Calculated properties

reaction MoO2Cl2(g) + 3/2 Si2H6(g) → Mo(s) + SiCl2(g) + 2 SiO(g) + 9/2 H2(g) by RPBE//rev-vdW-DF2 (remark: this method missed its lab check, putting depositions too far uphill) => electronic contribution to the reaction energy 3.19 eV, ΔG at 200 °C with each gas at 1 bar -0.01 eV, ΔG at 300 °C with each gas at 1 bar -0.62 eV, ΔG at 400 °C with each gas at 1 bar -1.23 eV
TiCl4 adsorbed on bare bixbyite In2O3(111), coverage 0.56 per nm², intact by RPBE-D3//r2SCAN+rVV10 (remark: not checked against measurements; partly dissociated, with a bond stretched by over 18%; at best metastable, as a reacted form is lower in r2SCAN+rVV10; a bond of the surface opens) => adsorption energy E_ads (negative = exothermic) -1.86 eV
amorphous InGaZnO4, In atom (bonded to 6 O; 3.36 Å from the defect) at an O vacancy holding two H (charge 0; as two H on metals; the missing O was bonded to 3 In and 1 Ga; nearest metals Ga at 1.7 Å, In at 2.1 Å, In at 2.3 Å, In at 2.6 Å and Zn at 3.4 Å) by DFT-r2SCAN (remark: such values missed their lab check, which had only other elements; a learned potential made the glass) => QCC C_Q for In-115 244 MHz, EFG asymmetry parameter η 0.84
alpha-Al<sub>2</sub>O<sub>3</sub> [R-3c, no. 167], substitutional bismuth on the aluminum site, charge 0, atom: O with 4 Al at 1.87 to 2.05 Å, 3.1 Å from the defect by r2SCAN ΔSCF (remark: such values missed their lab check) => change in oxygen 1s binding energy from its perfect-crystal value 0.02 eV, O 1s initial-state CLS vs. defect-free bulk 0.21 eV, final-state contribution to the O 1s core-level shift relative to the perfect crystal -0.19 eV
α-cristobalite SiO2(101) with 4.9 single silanols per nm², band of the antisymmetric C-H stretch of CH2 bonded to two C (mixed with the antisymmetric C-H stretch of CH3 bonded to C; one mode per cell) at the reacting site after the step O-H* + Si(nPr)(OMe)3 → O-Si(nPr)(OMe)2* + MeOH, 1.6 nm² cell by rev-vdW-DF2 (remark: the product may have lower forms) => mean length of the bonds involved in the stretch 1.104 Å
C (carbon) [Fd-3m], coherent twin interface on the (111) plane, ε_∥ = +2% (biaxial, in-plane, tension positive), repeat distance 35 Å by HSE06 on r2SCAN geometries (remark: not checked against measurements) => calculated band gap of the perfect crystal 5.177 eV
CH3C(CH2)C(CH3)CH3 adsorbed on Ru/Si-terminated CsCl-type RuSi(110) by r2SCAN+rVV10//rev-vdW-DF2 (remark: the same calculation in rev-vdW-DF2 missed its lab check) => formation energy w.r.t. CH4(g) + H2(g) 4.66 eV
monoclinic hafnium oxide [P21/c], Zr_Hf-Si_Hf associate, charge 0, C1 symmetry, local vibrational mode: the highest of 2, mainly a stretch of O-Si by DFT-r2SCAN (remark: the structure may be metastable in r2SCAN) => normalized kinetic energy distribution (KED) weight in the mode for a neighboring O atom 1.64 Å away from the defect's Si 0.74, fraction of the mode's kinetic energy localized on the defect's Si atom 0.17, normalized kinetic energy distribution (KED) weight in the mode for a neighboring O atom 1.72 Å away from the defect's Si 0.04
C2H4 adsorbate on the clean (0001) surface of cobalt, molecular adsorbate, areal density 1.19 nm⁻² by r2SCAN+rVV10 => deformation energy of the substrate 0.06 eV, adsorbate distortion energy 1.38 eV, interaction energy between the distorted adsorbate and distorted surface -2.82 eV, dispersion component of the adsorption energy from the nonlocal correlation functional -0.32 eV, ΔZPVE upon adsorption 0.00 eV, highest-frequency harmonic mode of the adsorbate 3104 cm-1
Al(CH3)3(ads) → Al(CH3)2(ads) + CH3(ads) on Al-covered Ru(0001), initial Al coverage 13.8 atoms nm⁻², simulation cell of 1.02 nm² in the surface plane by harmonic transition-state theory on optB88-vdW//rev-vdW-DF2 (remark: the same calculation in rev-vdW-DF2 missed its lab check on clean surfaces' barriers; an adsorbed state may be short-lived; the surface itself rearranges; may be too fast, as any rise to the separated fragments isn't counted) => log₁₀ of the forward rate constant k_f (s⁻¹) at 200 °C 11.2, log₁₀ of the forward rate constant k_f (s⁻¹) at 300 °C 11.5, log₁₀ of the forward rate constant k_f (s⁻¹) at 400 °C 11.8
amorphous Si3N4 with 4.3 NH2 and 4.3 NH per nm², reaction CoCp(CO)2 → Co(C5H5)(CO)* + CO (CoCp(CO)2 = dicarbonyl(cyclopentadienyl)cobalt), 1.16 nm² cell by rev-vdW-DF2//r2SCAN+rVV10 (remark: not checked against measurements; its edge-sharing tetrahedra may be unusually reactive; one patch of a glass that a learned potential made; the slab has a lower form) => reaction energy from the separated reactants to the adsorbed products 0.62 eV, net reaction energy with reactants and products at infinite separation 0.89 eV, desorption energy of the gaseous by-product 0.27 eV
reaction CO* → C* + O* on Al/Ni-terminated NiAl(110) precovered with 4.3 CO per nm², simulation cell of 0.94 nm² in the surface plane by optB88-vdW//rev-vdW-DF2 (remark: the same calculation in rev-vdW-DF2 missed its lab check on clean surfaces' barriers) => activation energy from the adsorbed reactant 1.63 eV, E_a,rev (from separately adsorbed products) 2.12 eV, E_TS relative to the gas-phase reactant 0.42 eV, ΔΔE_TS (covered − clean, each vs. gas phase) 0.12 eV
1T-hafnium disulfide, point defect Zn_i by r2SCAN+rVV10 with HSE06 band edges + a hydrogenic model with r2SCAN's band mass (remark: a lower state may be missing) => trap level E_t − E_v (+/2+) 1.76 eV, trap depth E_c − E_t (+/2+) 0.10 eV, trap level E_t − E_v (0/+) 1.83 eV, donor ionization energy (0/+) 0.02 eV
clean Cu(111) surface, N atom (bonded to 2 C) of intact adsorbed 1,2,4-triazole, adsorbed at an areal density of 1.14/nm² by RPBE ΔSCF on r2SCAN+rVV10 geometries (remark: not checked against measurements; a charge-transfer final state, so the main line may lie higher) => core-level N 1s binding-energy shift (relative to N bonded to 2 C in gaseous triazole, after adding the adsorbate-free surface's work function) -1.05 eV
clean Pt(111) surface, Mo atom (in Cl2MoO; bonded to O and 2 Cl, and to 3 Pt of the surface) of the adsorbed product of the step MoO2Cl2 → MoOCl2* + O*, adsorbed at an areal density of 0.94/nm² by RPBE ΔSCF on r2SCAN+rVV10 geometries (remark: not checked against measurements; the program warned about the relaxation's electronic state; the product may have lower forms; less sure for a transition metal in a compound) => chemical shift of the molybdenum 3d5/2 binding energy relative to Mo with 2 O and 2 Cl neighbours in MoO2Cl2 vapour, with the surface's pre-adsorption work function added -4.22 eV
wurtzite AlN [P63mc], Si on N's site, charge +1, spin 1, about Cs symmetry, nucleus: Al with 4 N at 1.86 to 1.93 Å, 4.7 Å from the atom with the most spin, mean of 2 alike by DD-PBE0 on HSE06 geometries (remark: the sign means little, as η is near 1) => ²⁷Al nuclear quadrupole coupling constant (NQCC) -6.02 MHz
gaseous Co(C15H27Si)(C6H10) (C15H27Si has SMILES Cc1c(C)c([Si](C)(C)C(C)(C)C)[c-](C)c1C, C6H10 has SMILES C=C(C)C(=C)C), from the crystal with space group P-1, 2 formula units per primitive cell, hypothetical packing copied from the Rh analogue by r2SCAN on geometries relaxed in each spin => energy of the S = 1 state relative to the S = 0 state 100 kJ/mol
reaction between H2O and Al(OH)2(OAlF(OH)(H2O))(H2O) in water yielding AlF(OH)2(H2O) and Al(OH)3(H2O), non-ionized species at 1 mol·L⁻¹ in pure water, solvent not modeled explicitly by ωB97M-V/SMD//B3LYP-D4 (remark: checked against only a few measurements) => reaction free energy at 25 °C 36.9 kJ/mol, reaction electronic energy 63.3 kJ/mol
P21/c Hf0.5Zr0.5O2 with 6.25% of the cations replaced by Ti, lattice-matched to the polar phase's (001) plane under +2% biaxial strain, own minimum-energy orientation, cation disorder from a single Hf15Zr15Ti2O64 SQS by HSE06 on r2SCAN+rVV10 geometries (remark: not checked against measurements) => ΔE relative to the polar Pca2_1 film -92.0 meV per formula unit
dimer-reconstructed Si(100)-(2×1) surface with each dimer atom capped by one Cl, etch step (*Si)2SiCl2 + Cl(g) → (*Si)SiCl3 + *Si• (Cl• breaking the Si-Si back bond; once the site has reacted with 1 Cl2), lateral cell area of 1.18 nm² by RPBE//r2SCAN+rVV10 (remark: not checked against measurements; includes the strain of a crowded layer; the path was followed in a higher electronic state; without the halogen atom's spin-orbit coupling) => energy change from the separated reactants to the product -1.90 eV
the reaction CH3OH* → CH2OH* + H* on Ni/Si-terminated NiSi(010) (axes b < a < c) by RPBE//rev-vdW-DF2 => activation energy from the adsorbed reactant 1.44 eV, E_TS relative to the gas-phase reactant 1.22 eV
substitutional S at the Co site 0.1 Å below the Co/Si-terminated CoSi(100) surface, sulfur relaxes away from the ideal site by rev-vdW-DF2 (remark: this method missed its lab check on pure metals; the clean slab may be magnetic; metastable, as the impurity lies lower away from the site) => substitution energy with S referenced to gas-phase H2S minus H2 and Co to ferromagnetic bulk Co -0.30 eV
otherwise H-covered 4H-SiC(000-1) with bilayer steps, reaction CH3Cl(g) → CH3* + Cl* (dissociative adsorption; CH3 goes to the C atom and Cl to the Si atom) at an atom of a step's edge and a top atom bonded to it (bare Si and bare C), 2.62 nm² cell by transition-state theory on HSE06-D3(BJ)//r2SCAN+rVV10 (remark: r2SCAN+rVV10 missed its lab check on barriers) => log10 of the gas-surface reaction rate in s⁻¹ per free site at a reactant gas pressure of 1 Torr and 1100 °C 2.0, log10 of the gas-surface reaction rate in s⁻¹ per free site at a reactant gas pressure of 1 Torr and 1350 °C 2.4, log10 of the gas-surface reaction rate in s⁻¹ per free site at a reactant gas pressure of 1 Torr and 1600 °C 2.7, base-10 logarithm of the rate constant (s⁻¹) at 1100 °C, with the adsorbed state as the initial state 10.1, base-10 logarithm of the rate constant (s⁻¹) at 1350 °C, with the adsorbed state as the initial state 10.7, base-10 logarithm of the rate constant (s⁻¹) at 1600 °C, with the adsorbed state as the initial state 11.1
first transition state in the aqueous cleavage of the Si-O bond of Si(OH)3-OAl(OH)2(H2O) (a cluster model of a silicate of Al) by F⁻, 3 further explicit waters, etchant at 1 mol/L, associative path; at this point: Si-F forms by ωB97M-V/SMD//B3LYP-D4 => Wiberg bond index of the Si–O bond to the leaving group 0.58, IAO atomic charge at the Si centre 1.92 e, IAO-derived partial atomic charge on the O being displaced -0.89 e, Wiberg bond order (WBO) of the forming silicon–fluorine bond 0.22
gas-phase dissociative ionization e⁻ + TiMeF3 → TiF3⁺ + CH3 + 2 e⁻ by CCSD(T)//ωB97X-D3(BJ) (remark: not checked against measurements) => E_th (thermochemical, 0 K) 11.91 eV
NiSi2 (nickel disilicide), (110)-oriented surface, CaF₂ structure, non-reconstructed, cut off-axis from (111), complete Si–Ni–Si sandwich atop each terrace, step-edge termination of minimum PBEsol energy midway between the Si-rich and Ni-rich limits, fewest neighbors on Ni (6), no excess of either element by r2SCAN+rVV10 on rescaled PBEsol geometries (remark: not checked against measurements) => workfunction 4.67 eV
amorphous Al2O3 capped with amorphous HfO2, Hf atom (bonded to 6 O at 1.99 to 2.25 Å; 5.1 Å into the amorphous HfO2 from the interface) in a stack by PBEsol ΔSCF on HSE06 geometries (remark: atoms' shifts narrowly missed their lab check; one small model of the interface; the frozen core made Hf's shifts 21% too large in test molecules) => Hf 4f chemical shift from the average binding energy in the bulk-like region of the amorphous HfO2 0.19 eV, Hf 4f BE shift due to initial-state effects, relative to the average BE inside the a-HfO2 layer 0.20 eV, final-state contribution to the Hf 4f core-level shift relative to the mean line inside the amorphous HfO2 -0.01 eV
H-passivated Ge(100)-2×1 surface with H–Ge–Ge–H dimers, ordered monolayer of the alkene C10H20 (Ge-H* + R-CH=CH2 → Ge-CH2CH2R*, R = octyl), coverage 3.13 molecules nm⁻², 1 per surface cell by optB88-vdW on rev-vdW-DF2 geometries (remark: not checked against measurements) => energy change per molecule on reaction of the gas with the uncoated surface (negative if energy is released) -2.26 eV
solid Hf(C4H9Se)2(C5H5)2 (C4H9Se has SMILES CC(C)(C)[Se-]), molecular crystal, space group P41212, 4 formula units per primitive cell, hypothetical packing copied from the Zr analogue by rev-vdW-DF2 (remark: this method missed its lab check on differences between like compounds; probably too high, as the crystal has no thermal expansion or disorder) => entropy of sublimation at 298 K and 1 bar 238 J/(mol K)
dissociation of adsorbed C2H4 into CH2CH* and H* on Al-terminated Al3Ti(110) by optB88-vdW//rev-vdW-DF2 (remark: not checked against measurements) => energy of reaction with all species adsorbed separately 0.17 eV
H:InP(001)-2×2, reaction CH3(g) + H* → CH4(g) (abstraction by a radical) at a surface P atom, 1.39 nm² periodic cell with one H atom on every dimer by RPBE//r2SCAN+rVV10 (remark: not checked against measurements) => adsorption energy before reaction, E(adsorbed) − E(separated) 0.02 eV, net reaction energy including product desorption, from separated reactants to separated products -1.49 eV, reaction energy from separated reactants to adsorbed products, before desorption -1.36 eV, desorption energy of the gaseous product -0.13 eV
β-molybdenum disilicide, point defect Bi_Si, growth conditions chosen to minimise the dopant's formation energy, chemical potentials of 0 eV (Bi) and -0.49 eV (Si) referenced to the elements by r2SCAN with HSE06 band edges (remark: an unsure finite-size correction; not checked against measurements) => formation energy E_f of the defect with charge +1 for a Fermi level at the top of the valence band 4.06 eV, formation energy with the Fermi level at midgap 4.33 eV